LaNiRuGe2(100) surface in I-4m2, 12.2 Å film
functional: HISS
calculated band gap: 0.00 eV

PtAu in Cmmm, (100) surface, 8.3 Å film
functional: EV93
calculated band gap: 0.00 eV
observed: bulk Au0.5Pt0.5 (alloy): band gap 0 eV (metallic, no gap)

Y6AsS5 in C2/m
functional: HISS
calculated band gap: 0.00 eV

La2ReO5 in I4/m
functional: PBEsol
calculated band gap: 0.99 eV

V2WSi2, (100) slab, about 10 Å thick (on the ordered crystal's own axes), with Ta for the outermost V
functional: HSE06
calculated band gap: 0.00 eV

Mg2Rh3In(110) surface in P4/mmm, 8.9 Å film
functional: r2SCAN+SOC
calculated band gap: 0.00 eV

Zn2OS(110) surface in I-42d, 7.0 Å film
functional: r2SCAN+rVV10
calculated band gap: 2.16 eV
observed: ZnO0.5S0.5 (alloy): band gap 2.6 eV (films by pulsed laser deposition and ALD)

RbLiHgF6 in P312
functional: HSE12s+SOC
remark: doubtful
calculated band gap: 0.70 eV

MgNi2Cu3 in R-3m, (0001) surface, 12.5 Å film
functional: HSE06
calculated band gap: 0.00 eV

Mg3RhAg2, (101) slab, about 9 Å thick (on the ordered crystal's own axes), with Cd for the outermost Ag
functional: PBEsol+DMFT
calculated band gap: 0.00 eV

La2Se3(001) surface in P21/m, 8.4 Å film
functional: HSE06
calculated band gap: 1.76 eV
observed: bulk La2Se3 (I-43d): band gap 2.3 eV

HoCu2Si2 in I4/mmm
functional: HSE06
calculated band gap: 0.00 eV

SiC(010) surface in Amm2, 9.4 Å film
functional: r2SCAN
calculated band gap: 0.00 eV
observed: bulk SiC (2H, P63mc): band gap 3.3 eV (indirect)

RhPS in P213
functional: PBEsol
calculated band gap: 1.46 eV

Ba3Hf3AsP5 in Cm
functional: HISS
calculated band gap: 0.00 eV

Al3GaSb4 in P-43m
functional: LDA
calculated band gap: 0.47 eV